Heusler Co$_{2}$MnGa, uniaxially strained by -0.75% along [110] | DFT-PBE | density of states N(E) averaged over approximately E$_{F}$ ± 0.2 eV: 0.584 states/eV per atom | average band velocity magnitude at E$_{F}$: 1.931 10⁵ m/s | spin polarisation in the vicinity of the Fermi level: 68.47 % | largest single-site spin moment (m$_{max}$): 2.737 μB | strain-induced change in total energy: 0.442 meV per atom | applied uniaxial stress (σ > 0 for tension): -1.656 GPa [lab value: unstrained Co2MnGa (L21, Fm-3m): ordered moment 3 μB (for Mn)]
NbCd (Pmma), +0.5% biaxial strain in the (001) plane | optB88-vdW | density of states N(E) averaged over approximately E$_{F}$ ± 0.2 eV: 0.834 states/eV per atom | average band velocity magnitude at E$_{F}$: 3.646 10⁵ m/s
ZnSiN$_{2}$ (P$\bar{6}$m2) | optB86b-vdW | density of states N(E) averaged over approximately E$_{F}$ ± 0.2 eV: 0.278 states/eV per atom | average band velocity magnitude at E$_{F}$: 4.890 10⁵ m/s
HfNiSi$_{2}$ (P4/mmm) | DFT-PBE | density of states N(E) averaged over approximately E$_{F}$ ± 0.2 eV: 0.460 states/eV per atom | average band velocity magnitude at E$_{F}$: 5.068 10⁵ m/s
TiNi austenite | DFT-PBEsol | density of states N(E) averaged over approximately E$_{F}$ ± 0.2 eV: 1.365 states/eV per atom | average band velocity magnitude at E$_{F}$: 3.464 10⁵ m/s
NiAs-type MoN, uniaxially strained by +2.4% along [0001] | DFT-PBEsol | density of states N(E) averaged over approximately E$_{F}$ ± 0.2 eV: 0.486 states/eV per atom | average band velocity magnitude at E$_{F}$: 6.845 10⁵ m/s | strain-induced change in total energy: 10.92 meV per atom | applied uniaxial stress (σ > 0 for tension): 15.18 GPa
Fe$_{2}$AsCl, nanosheet, uniaxial Δa/a$_{0}$ = +0.8%, with a the shortest lattice vector | DFT-PBEsol | density of states N(E) averaged over approximately E$_{F}$ ± 0.2 eV: 0.469 states/eV per atom | spin polarisation in the vicinity of the Fermi level: 38.76 % | largest single-site spin moment (m$_{max}$): 2.338 μB | strain-induced change in total energy: -0.120 meV per atom | uniaxial membrane stress (negative in compression): -0.133 N/m
NbCo$_{2}$ (Fd$\bar{3}$m), -0.5% equibiaxial strain in (111) | revPBE | density of states N(E) averaged over approximately E$_{F}$ ± 0.2 eV: 1.545 states/eV per atom